DFT-r2SCAN run on MnRu6Si5 (Cmmm, orthorhombic) finished: mean Bader basin volume (Mn) = 9.1 Å³, mean Bader basin volume (Ru) = 15.3 Å³, mean Bader basin volume (Si) = 9.8 Å³
DFT-r2SCAN run on SrLa11 (P6/mmm) finished: shear modulus = 14.0 GPa, Young's modulus = 34.8 GPa, Poisson ratio = 0.24, density = 5.75 g/cm³, hydrostatic bulk modulus = 22.5 GPa, universal anisotropy index = 0.16
r2SCAN+rVV10 run on Sr2Pd4AgBi3 (P-4m2, tetragonal) finished: resistivity times mean free path along worst axis = 34.8 ×10⁻¹⁶ Ω m²
DFT-r2SCAN run on TlIr(SO4)2 (P-3) finished: volume = 13.9 Å³/atom
DFT-r2SCAN run on LaIrPdP2 (P4/nmm, tetragonal) finished: bulk modulus = 157 GPa
r2SCAN+rVV10 run on Y6Te2Se (C2/m, monoclinic) finished: volume = 27.9 Å³/atom
DFT-r2SCAN run on Pt5Al3 (Cmmm) finished: bulk modulus = 223 GPa
DFT-r2SCAN run on ScRu2 (Fd-3m) finished: bulk modulus = 201 GPa